Computed values

HSE06 ΔSCF on r²SCAN+rVV10 geometries gives a C atom (in a molecule with no bond to the surface; bonded to H, O and C) of intact adsorbed butanal on (101) surface of α-cristobalite SiO<sub>2</sub> with a single-silanol density of 4.9 nm⁻² (θ = 0.61 nm⁻²) (remark: its lab check passed, but had no case like this; at best metastable, as a reacted form is lower; less sure, as electrons probably drifted into a level that the hole pulls down) a core-level C 1s binding energy (from the vacuum level of the adsorbate-free surface, calibrated to one measured line) of 294.18 eV.